DFT results

crystal	symmetry	case	method	result
La3LiSiS7	P63, #173	point defect P_S	DFT (r2SCAN)	RT width of the acceptor PL band 0.44 eV; defect Huang-Rhys factor S 20.2
BeZnS2	Pna21, #33	point defect P_S	the study of a defect (r2SCAN+rVV10, along one configuration coordinate)	RT width of the acceptor PL band 0.40 eV; defect Huang-Rhys factor S 9.3
IrSbO3	R-3, #148	point defect Sn_Sb	the study of a defect (r2SCAN+rVV10, along one configuration coordinate)	RT width of the acceptor PL band 0.15 eV
GaBe2LiS4	I-4, #82	point defect P_S	the study of a defect (r2SCAN, along one configuration coordinate)	RT width of the acceptor PL band 0.48 eV; defect Huang-Rhys factor S 13.4